1. the gas-phase dissociative electron attachment e⁻ + Ni(CO)2(CNMe) → Ni(CO)2 + CNMe⁻ (as loosely held pieces), CNMe: methyl isocyanide: r²SCAN-D4//ωB97X-D3(BJ) (remark: not checked against measurements) thermochemical threshold energy at 0 K 1.94 eV
2. H⁻ + O$_{2}$⁺ ion-pair channel of gas-phase HO$_{2}$ under electron impact, parent molecule: hydroperoxyl radical: r²SCAN-D4//ωB97X-D3(BJ) (remark: not checked against measurements) thermochemical threshold energy at 0 K 13.65 eV
3. gas-phase reaction e + ZrCl$_{3}$(NSi$_{2}$H$_{6}$) → ZrCl$_{2}$(NSi$_{2}$H$_{6}$) + Cl⁺ + 2e: PBE0-D3(BJ)//ωB97X-D3(BJ) (remark: not checked against measurements) thermochemical threshold energy at 0 K 17.93 eV
4. gas-phase dissociative ionization e⁻ + AlH(OMe)2 → AlH(OMe) + OCH3⁺ (rearranged) + 2 e⁻: CCSD(T)//ωB97X-D3(BJ) (remark: not checked against measurements) thermochemical threshold energy at 0 K 12.14 eV
5. gas-phase reaction e + AlH(OH)$_{2}$ → Al(OH)$_{2}$ + H⁺ + 2e: B2GP-PLYP-D3(BJ)//ωB97X-D3(BJ) (remark: not checked against measurements) thermochemical threshold energy at 0 K 17.16 eV
6. gas-phase dissociative ionization e⁻ + ZnH(vinyl) → Zn(vinyl) + H⁺ + 2 e⁻: ωB97M-V//ωB97X-D3(BJ) (remark: not checked against measurements) thermochemical threshold energy at 0 K 16.89 eV
7. the gas-phase dissociative electron attachment e⁻ + Si(NMe2) → Si + NMe2⁻: PBE0-D3(BJ)//ωB97X-D3(BJ) (remark: not checked against measurements) thermochemical threshold energy at 0 K 3.46 eV
8. gas-phase ion-pair formation e⁻ + Se(iPr)Cl → SeCl⁻ + iPr⁺ + e⁻: B2GP-PLYP-D3(BJ)//ωB97X-D3(BJ) (remark: not checked against measurements) thermochemical threshold energy at 0 K 7.48 eV
9. gas-phase dissociative electron attachment e⁻ + Se(NMe2) → Se⁻ + NMe2: CCSD(T)//ωB97X-D3(BJ) (remark: not checked against measurements) thermochemical threshold energy at 0 K 0.49 eV
10. gas-phase dissociative ionization e⁻ + SnCp(OH) → Sn(OH)⁺ + Cp + 2 e⁻: CCSD(T)//ωB97X-D3(BJ) (remark: not checked against measurements) thermochemical threshold energy at 0 K 9.46 eV
11. gas-phase reaction e + CH$_{2}$(SiH$_{3}$)$_{2}$ → SiH$_{3}$CH$_{2}$SiH$_{2}$⁺ + H + 2e with rearrangement of the fragment ion, parent molecule: 1,3-disilapropane: r²SCAN-D4//ωB97X-D3(BJ) (remark: not checked against measurements) thermochemical threshold energy at 0 K 10.41 eV
12. gas-phase ion-pair formation e⁻ + AlMePh → AlMe⁺ + Ph⁻ + e⁻: ωB97M-V//ωB97X-D3(BJ) (remark: not checked against measurements) thermochemical threshold energy at 0 K 8.82 eV